{"formula": "amorphous InGaZnO_x (In/Ga/Zn molar ratio 4/1/1)", "case": "O atom (neighbours In at 2.16 Å (which has 6 O), In at 2.17 Å (6 O), In at 2.25 Å (5 O), In at 2.45 Å (6 O)), defect-free, melt-quenched sample 3, broadened by 1 eV, energy scale aligned to the experimental peak of ZnO", "xc": "LAK with a full core hole on r2SCAN geometries", "remark": "not checked against measurements; a learned potential made the glass", "O K-edge XAS peak cross-section (1st of 3 peaks) [Mb]": 1.23, "peak absorption cross section at the oxygen K edge (2nd peak out of 3) [Mb]": 0.75, "O K-edge XANES peak cross-section (peak 3 of 3) [Mb]": 0.37}
{"formula": "Pt incorporated at one Si lattice site in the surface plane of CoSi(100) with mixed Co–Si termination", "xc": "BEEF-vdW on rescaled rev-vdW-DF2 geometries", "remark": "the same calculation in rev-vdW-DF2 missed its lab check on pure metals; the clean slab may be magnetic", "substitutional energy of Pt at the Si site (μ_Pt and μ_Si from the pure solids) [eV]": 1.26}
{"formula": "a bilayer of MoSSe (S-Mo-Se from the bottom) in AbA AbA stacking", "case": "sites lettered from the bottom, anions in capitals", "xc": "r2SCAN+rVV10", "remark": "not checked against measurements", "stacking energy relative to AbA BcB [meV per unit cell]": 72.86, "vdW gap d_vdW (atomic plane to atomic plane) [Å]": 3.786, "electrostatic potential difference (vacuum above minus vacuum below) [mV]": 1425.2}
{"formula": "gas-phase dissociation InMe(SiMe3)⁻ → In(SiMe3) + CH3⁻", "xc": "ωB97M-V//ωB97X-D3(BJ)", "remark": "not checked against measurements", "fragmentation energy at 0 K [eV]": 2.72}
{"formula": "an interstitial H2 molecule in amorphous In-Ga-Zn oxide (In:Ga:Zn = 3:1:2)", "case": "Fermi level at the conduction band minimum, against H2 gas", "xc": "HISS", "remark": "a learned potential made the glass; not checked against measurements", "standard deviation of the formation energy of intact H₂ over void-adjacent sites in charge state 0 [eV]": 0.15}
{"formula": "SiO₂(101) (α-cristobalite, single SiOH: 4.9 nm⁻²)", "case": "I atom (in HHfI2O; bonded to Hf; one of 2 alike) of the adsorbed product of the step O-HfI3* + H2O → O-HfI2(OH)* + HI (earlier: HfI4 binds at O-H and loses I as HI), surface coverage 0.61 nm⁻²", "xc": "HSE06 ΔSCF on r2SCAN+rVV10 geometries", "remark": "its lab check passed, but had no case like this; the product may have lower forms", "I 3d5/2 BE (vs. E_vac of the adsorbate-free surface, one-point calibration to experiment) [eV]": 625.37}
{"formula": "gas-phase ion-pair formation e⁻ + MgCl(OMe) → Mg(OMe)⁺ + Cl⁻ + e⁻", "xc": "B2GP-PLYP-D3(BJ)//ωB97X-D3(BJ)", "remark": "not checked against measurements", "reaction threshold energy from thermochemistry at 0 K [eV]": 8.60}
{"formula": "monoclinic HfO₂", "sg": "#14", "case": "pair made of an O vacancy and a S-on-O substitution, in the energetically most favorable arrangement on its migration route", "xc": "DFT (r2SCAN)", "remark": "a rival form or path lies close; not checked against measurements", "P_min (q = +2, E_F at VBM), lowest principal value of the elastic dipole tensor P_ij (P > 0 for expansion) [eV]": 5.8, "elastic dipole tensor, middle principal component, q = +2, E_F at VBM, positive if the defect expands the lattice [eV]": 12.6, "elastic dipole tensor, max. principal value (q = +2, E_F at VBM, > 0 for expansion) [eV]": 16.3}
{"formula": "HfCp(NMe2)3 adsorbed on chlorinated rutile TiO2(110), with 2.6 terminal Cl and 2.6 bridging Cl per nm²", "case": "coverage 0.87 per nm², intact", "xc": "r2SCAN+rVV10", "remark": "the gap nearly closes, so it's sensitive to the cell and method", "surface deformation energy [eV]": 0.22, "adsorbate contribution to the deformation energy [eV]": 0.15, "interaction energy between the deformed adsorbate and the deformed surface [eV]": -1.68, "nonlocal correlation contribution to the adsorption energy (dispersion) [eV]": -0.81}
{"formula": "Mg/Zr co-doped rocksalt AlN with 12.5% Mg and 12.5% Zr on the cation sites", "case": "relaxed lattice parameters and positions (zero stress), one Al₃₆Mg₆Zr₆N₄₈ SQS, no configurational averaging", "xc": "DFT (PBEsol)", "remark": "not checked against measurements", "lattice constant a [Å]": 4.172}
{"formula": "amorphous oxide of In and Ga in the atomic ratio 1:1", "case": "O atom (bonded to 1 In and 2 Ga; 3.46 Å from the defect) at interstitial H (charge -1; as H on metal; nearest metals Ga at 1.7 Å, Ga at 2.2 Å, In at 2.3 Å, In at 2.9 Å and Ga at 3.1 Å)", "xc": "HSE06 on r2SCAN geometries", "remark": "such values missed their lab check; a learned potential made the glass; usually not the lowest form at this charge; includes a lasting rearrangement of the glass", "¹⁷O quadrupolar coupling constant C_Q [MHz]": 3.26}
{"formula": "SiO2 on 4H-SiC(11-20)", "case": "Si atom (bonded to 1 F at 1.59 Å and 3 C at 1.81 to 1.89 Å; bonded to the added F; 0.8 Å into the 4H-SiC from the interface) at a Si dangling bond (backed by three C) with added F (charge 0; 0.2 Å into the 4H-SiC from the interface) in a stack", "xc": "r2SCAN ΔSCF on HSE06 geometries", "remark": "atoms' shifts narrowly missed their lab check; one small model of the interface; the frozen core made Si's shifts 12% too large in test molecules", "ΔE_B(Si 2p) relative to the same atom in the defect-free system [eV]": 0.85}
{"formula": "PdGe", "sg": "#62", "case": "slip on (101) with slip vector [010], slip between adjacent atomic layers 1.60 Å apart, cell setting with b < a < c", "xc": "LDA on r2SCAN geometries", "remark": "not checked against measurements", "unstable stacking energy, atoms relaxed only perpendicular to the fault plane [mJ/m²]": 1038}
{"formula": "wurtzite GaN with Zn on 4.17% of the cation sites and Nb on 2.08% of the cation sites", "case": "stress-free, one quasi-random Ga45Zn2NbN48 cell, uniform polarization reversal through the layered hexagonal structure", "xc": "DFT-LDA", "remark": "not checked against measurements", "energy barrier to polarisation reversal, ΔE_b [meV per formula unit]": 437.2, "ΔE(reversed − initial), same dopant site occupancy [meV per formula unit]": 0.7, "half the switched polarization along c [μC cm⁻²]": 135.5}
{"formula": "perovskite SrTiO₃/BaTiO₃ (110) superlattice", "case": "2 and 2 cation planes in turn, stress-free, space group Pc, pseudocubic axes a ≤ b, single domain at 0 K and fixed strain", "xc": "DFT (PBEsol)", "remark": "the same calculation in r2SCAN+rVV10 missed its lab check; the cell is polar, so this may be a frozen ferroelectric's response; omits the quantum motion that keeps real SrTiO3 non-polar", "lowest eigenvalue of ε(0)": 61.2, "intermediate principal static relative permittivity": 109, "maximum static dielectric eigenvalue ε_max": 166}
{"formula": "bare NiSi(010) surface, indexed in Pnma with b as the shortest axis", "case": "etch step CHF3(g) → CHF2 (on 1 Si) + F (on 1 Si) (CHF3 breaking its C-F bond), lateral cell area of 1.13 nm²", "xc": "r2SCAN+rVV10", "remark": "not checked against measurements; a structure isn't fully relaxed; the surface is metastable, as it has a lower form", "reaction barrier with respect to the adsorbed reactant [eV]": 0.78, "transition-state energy vs. reactants at infinite separation [eV]": 0.51, "reverse activation barrier, E_a,rev [eV]": 3.01, "highest overall barrier between any state and a later state on the energy profile [eV]": 0.78}